First-principles data

Calculations on S occupying one C site near the interface between (11-20)-oriented 4H-SiC and its SiO2 overlayer (2.2 Å into the 4H-SiC from interface 1) with r²SCAN (remark: one site in one model; the same calculation in HSE06 missed its lab check) yield a (+1/0) charge transition level above the VBM of 4H-SiC of 1.10 eV.